Simulation summary

Formula & Symmetry & Case & Method & Remark & Result \\
\hline
orthorhombic Fe$_{2}$CrSi$_{3}$ & Cmmm, no. 65 & - & DFT (PBEsol) & - & volumetric magnetocrystalline anisotropy K$_{mc}$ (positive for easy axis, negative for easy plane) -0.447 MJ/m³; orbital contribution to the magnetic moment of the most magnetic element 0.028 μ_B; Hill-averaged Poisson ratio 0.250; polycrystalline P-wave velocity 7.728 km s⁻¹; aggregate shear-wave velocity V$_{S}$ 4.462 km s⁻¹; elastic Debye temperature θ$_{D}$ 623.7 K \\
CaFe2B2 & I4/mmm & - & DFT-LDA & - & volumetric magnetocrystalline anisotropy K$_{mc}$ (positive for easy axis, negative for easy plane) -0.005 MJ/m³; orbital contribution to the magnetic moment of the most magnetic element 0.017 μ_B; Hill-averaged Poisson ratio 0.223; polycrystalline P-wave velocity 6.010 km s⁻¹; aggregate shear-wave velocity V$_{S}$ 3.587 km s⁻¹; elastic Debye temperature θ$_{D}$ 513.9 K \\
tetragonal ZnNi$_{2}$Co & P4/mmm, no. 123 & - & DFT-LDA & - & volumetric magnetocrystalline anisotropy K$_{mc}$ (positive for easy axis, negative for easy plane) -0.136 MJ/m³; orbital contribution to the magnetic moment of the most magnetic element 0.079 μ_B; Hill-averaged Poisson ratio 0.350 \\
tetragonal Cu$_{3}$Cr & I4/mmm, no. 139 & - & DFT-LDA & - & volumetric magnetocrystalline anisotropy K$_{mc}$ (positive for easy axis, negative for easy plane) -0.153 MJ/m³; orbital contribution to the magnetic moment of the most magnetic element -0.012 μ_B; Hill-averaged Poisson ratio 0.311; polycrystalline P-wave velocity 5.555 km s⁻¹; aggregate shear-wave velocity V$_{S}$ 2.911 km s⁻¹; elastic Debye temperature θ$_{D}$ 429.9 K \\
orthorhombic Ni$_{2}$MnCo$_{3}$Fe$_{2}$ & Cmmm, no. 65 & - & DFT-LDA & not the ground state; doubtful & volumetric magnetocrystalline anisotropy K$_{mc}$ (positive for easy axis, negative for easy plane) 0.736 MJ/m³; orbital contribution to the magnetic moment of the most magnetic element 0.055 μ_B; Hill-averaged Poisson ratio 0.255; polycrystalline P-wave velocity 6.791 km s⁻¹; aggregate shear-wave velocity V$_{S}$ 3.896 km s⁻¹; elastic Debye temperature θ$_{D}$ 596.1 K \\
tetragonal Ni$_{2}$CoGe & P4/mmm, no. 123 & - & DFT (PBEsol) & - & volumetric magnetocrystalline anisotropy K$_{mc}$ (positive for easy axis, negative for easy plane) 1.023 MJ/m³; orbital contribution to the magnetic moment of the most magnetic element 0.051 μ_B; Hill-averaged Poisson ratio 0.295; polycrystalline P-wave velocity 6.171 km s⁻¹; aggregate shear-wave velocity V$_{S}$ 3.328 km s⁻¹; elastic Debye temperature θ$_{D}$ 498.8 K \\
tetragonal FeRu$_{2}$Nb & P4/mmm, no. 123 & - & DFT (PBEsol) & - & volumetric magnetocrystalline anisotropy K$_{mc}$ (positive for easy axis, negative for easy plane) -0.764 MJ/m³; orbital contribution to the magnetic moment of the most magnetic element 0.067 μ_B; Hill-averaged Poisson ratio 0.328; polycrystalline P-wave velocity 6.002 km s⁻¹; aggregate shear-wave velocity V$_{S}$ 3.037 km s⁻¹; elastic Debye temperature θ$_{D}$ 419.0 K \\
tetragonal MnN & I4/mmm, no. 139 & -1% isotropic strain within the (001) plane & DFT (PBEsol) & doubtful & volumetric magnetocrystalline anisotropy K$_{mc}$ (positive for easy axis, negative for easy plane) 1.498 MJ/m³ \\
1T-MnTe$_{2}$ & - & - & rev-vdW-DF2 & - & volumetric magnetocrystalline anisotropy K$_{mc}$ (positive for easy axis, negative for easy plane) 5.284 MJ/m³; orbital contribution to the magnetic moment of the most magnetic element 0.074 μ_B; Hill-averaged Poisson ratio 0.288 \\
tetragonal GaCoFe & I4mm, no. 107 & - & DFT (PBEsol) & - & volumetric magnetocrystalline anisotropy K$_{mc}$ (positive for easy axis, negative for easy plane) 1.731 MJ/m³; orbital contribution to the magnetic moment of the most magnetic element 0.055 μ_B; Hill-averaged Poisson ratio 0.339; polycrystalline P-wave velocity 5.317 km s⁻¹; aggregate shear-wave velocity V$_{S}$ 2.624 km s⁻¹; elastic Debye temperature θ$_{D}$ 388.1 K \\
orthorhombic Ni$_{3}$Pd$_{3}$Fe$_{2}$ & Pmmm, no. 47 & - & DFT (PBEsol) & - & volumetric magnetocrystalline anisotropy K$_{mc}$ (positive for easy axis, negative for easy plane) 0.215 MJ/m³; orbital contribution to the magnetic moment of the most magnetic element 0.062 μ_B; Hill-averaged Poisson ratio 0.310; polycrystalline P-wave velocity 5.690 km s⁻¹; aggregate shear-wave velocity V$_{S}$ 2.988 km s⁻¹; elastic Debye temperature θ$_{D}$ 430.3 K \\